With r2SCAN+D3(BJ), we obtain for InGa2SbBi2 (space group P3m1) (+0.75% biaxial strain in the (0001) plane) a calculated band gap of 0.0 eV.
Calculations on ordered CuIn0.5Ga0.5O2 (space group P-3m1) with DFT (PBE) yield an electron effective mass of 0.45 m_e.